Calculated properties

crystal; case; method; remark; vertical detachment energy of the anion (weakly bound fragments) [eV]
gaseous Rh(NH3); name: amminerhodium; CCSD(T)//ωB97X-D3(BJ); not checked against measurements; 1.31